{"formula": "Ni2CuAl", "sg": "No. 47", "xc": "DFT-HSE06", "near-Fermi-level density of states (DOS, window half-width ≈ 0.2 eV) [states/eV per atom]": 0.229, "average band velocity magnitude at EF [10⁵ m/s]": 7.958}